Calculated properties

Calculations on an O atom (bonded to 2 Ga and 1 Zn; 2.88 Å from the defect) at an O vacancy (charge +2; the missing O was bonded to 1 In, 1 Ga and 1 Zn; nearest metals Zn at 2.2 Å, Ga at 2.5 Å, In at 2.7 Å, Ga at 3.2 Å and In at 3.4 Å) in amorphous InGaZnO4 quenched at 3 K/ps with r2SCAN (remark: not checked against measurements; a learned potential made the glass; without the cell's charged background, about 0.2 eV higher per unit of positive charge; with the core hole its sign may differ) yield an initial-state O 1s core-level binding energy shift relative to the O average in the defect-free film of 0.71 eV and a change in the atom's initial-state O 1s binding energy on introducing the defect of 0.60 eV.